Simulation summary

Task: estimate the r2SCAN+rVV10 result for the etch step (*Ge)(*GeH)GeCl2 → the surface without it + GeCl2(g) (GeCl2 leaving; once the site has reacted with 1 HCl) on H-terminated Ge(110) (one H per surface Ge atom) (periodic slab with a lateral area of 1.36 nm²) (remark: its k-points omit Γ, so the gap may be too wide).
Answer: E_HOMO (slab, before reaction, vs. vacuum) -5.36 eV, lowest unoccupied level of the slab relative to the vacuum level before reaction -3.64 eV and highest occupied energy level of the slab relative to vacuum after the reaction step and removal of any gaseous product -5.02 eV

Task: estimate the DD-r2SCAN result for B on C's site next to Ge on C's site in C [Fd-3m] (in its lowest form at each charge).
Answer: min eig(Pij), elastic dipole tensor, q = +1, EF − E_VBM = 0 (positive for expansion) 21.9 eV, elastic dipole tensor, middle principal component, q = +1, EF at VBM, positive if the defect expands the lattice 41.4 eV and P1 in the +1 charge state for EF = Ev (elastic dipole principal values ordered P1 ≥ P2 ≥ P3, positive for dilatation of the crystal) 41.4 eV

Q: What does PW6B95-D3(BJ)//ωB97X-D3(BJ) give for the gas-phase insertion pathway from VOCl3 + SiF2 to VO(SiClF2)Cl2 (remark: the same calculation in ωB97M-V missed its lab check on transition metals' reaction enthalpies; a species has a lower, rearranged form)?
A: The ΔH_rxn at 298 K is -116.2 kJ/mol.

Q: What does r²SCAN give for an O atom (bonded to 1 In and 2 Ga at 1.82 to 2.08 Å) in amorphous In-Ga oxide (In:Ga = 1:1) (defect-free, quenched sample 8) (remark: such values missed their lab check; a learned potential made the glass)?
A: The ¹⁷O quadrupole coupling constant (C_Q) is 5.00 MHz and the quadrupolar asymmetry parameter ηQ is 0.32.

Q: What does r2SCAN on HSE06 geometries give for Cu at the Zn position next to Li at the Zn position in wurtzite ZnO [P6_3mc] (charge 0, spin 1, about Cs symmetry, nucleus: Cu with 4 O at 1.85 to 1.92 Å, part of the defect and with the most spin)?
A: The net spin within the atom's Voronoi cell is 0.902 electrons.

Task: estimate the PBEsol result for iridium atoms randomly occupying cobalt lattice sites in CoSi2 [Fm-3m] (c = 2.9/100 per lattice site, or 9% relative to Co sites only).
Answer: D_calc 5.52 g/cc and relative volume difference from the pristine crystal with the same number of sites (uncertain by 0.5 percentage points or more) 1.7 %

Q: What does HSE06-D3//r2SCAN+rVV10 give for ZnEt2 adsorbed on fluorinated α-Al2O3(1-102), with 8.2 terminal F and 8.2 bridging F per nm² (coverage 0.82 per nm², reacted: split into ZnC2H5 (on F) and C2H5 (on Al), 1 Zn-C bond opened) (remark: not checked against measurements; the surface is metastable, as it has a lower form; other products may be lower)?
A: The E_ads for reactive adsorption from the gas phase (negative if exothermic) is -2.53 eV.

Task: estimate the HSE06 result for Cl at the O position next to H at an interstitial site in m-ZrO2 (charge +1, spin 1/2, on the O site with 3 Zr at a mean 2.09 Å, about C1 symmetry, nucleus: O with 4 Zr at 2.11 to 2.30 Å, 2.11 Å from the atom with the most spin) (remark: this charge is never the stable one).
Answer: smallest-magnitude principal value of the ¹⁷O hyperfine tensor 7.38 MHz, ¹⁷O principal hyperfine coupling constant (middle by magnitude) 10.2 MHz, largest-magnitude principal value of the ¹⁷O hyperfine tensor -14.3 MHz and A_iso^core(¹⁷O) 3.80 MHz

Task: estimate the HSE06 result for oxygen vacancy near the a-Y2O3/a-SiO2 interface (distance to interface 1 = 3.0 Å, in a-SiO2, Si coordination number 2) (remark: one site in one model; a metastable level; this method missed its lab check; includes rebonding).
Answer: E − EV of amorphous Y2O3 for the vertical +1 → 0 transition 2.61 eV, E(q = 0, geometry of q = +1) − E(q = 0, relaxed geometry) 2.05 eV and mass-weighted atomic displacement on charge capture or emission, ΔQ (+1/0) 5.1 amu^½ Å

Q: What does transition-state theory on r2SCAN+rVV10 give for a single Cr adatom at an A step (with a square microfacet) of Au(111) (remark: this method missed its lab check on barriers)?
A: The hopping rate per path along the step edge, at its foot, at 25 °C is 190000 s⁻¹, the hopping rate per path along the step edge, at its foot, at 100 °C is 5.8e+06 s⁻¹, the hopping rate per path along the step edge, at its foot, at 250 °C is 2.8e+08 s⁻¹ and the hopping rate per path along the step edge, at its foot, at 400 °C is 2.4e+09 s⁻¹.

Q: What does PBEsol give for diffusion of the pair of substitutional Al and a vacancy on Ta sites along the (0001) twin boundary in WC-type TaN (remark: not checked against measurements; not relaxed in its magnetic state)?
A: The lowest activation energy for migration along the boundary minus that in the bulk is 0.12 eV and the migration barrier in the easiest direction minus the bulk's, plus the segregation energy is -1.30 eV.

Q: What does LDA on r2SCAN+rVV10 geometries give for (001)-oriented polar orthorhombic Hf0.5Zr0.5O2 (space group Pca2_1) between short-circuited tantalum-terminated TaN(111) electrodes (8 cation planes thick, ordered alloy, rock-salt TaN strained to fit the film, abrupt single-domain model, polarization counted from cubic fluorite, with 1/2 O removed and 1/2 F added for each outermost cation at its top interface, polarized away from the top interface) (remark: the same calculation in HSE06 missed its lab check)?
A: The electron SBH at the interface on the tail side of the polarization vector is 0.96 eV, the n-type Schottky barrier with polarisation pointing towards the interface is 1.47 eV, the hole Schottky barrier height with polarization pointing away from the interface is 3.05 eV and the EF − EV at the interface that the polarisation points towards is 2.53 eV.